Calculated properties

Formula	System	Method	Remark	O 1s BE (vs. EF, calibrated to one measured line) [eV]
TiN(111)/orthorhombic Hf0.5Zr0.5O2/TiN(111) stack with 5.6 additional O atoms per nm²	O atom (bonded to 1 Ti at 1.92 Å and 2 Zr at 2.00 to 2.06 Å; 2.5 Å from the defect's centre; 1.9 Å into the orthorhombic Hf0.5Zr0.5O2 from the electrode's outer plane that the polarization points away from) at interstitial N (1.4 Å outside the electrode's outer plane that the polarization points away from) in a stack	r²SCAN ΔSCF	atoms' shifts narrowly missed their lab check; one small model of the interface; the oxide has a head-to-head domain wall; includes a wider rearrangement of the stack; atoms move off their sites; the oxide's binding energies are probably too high	530.07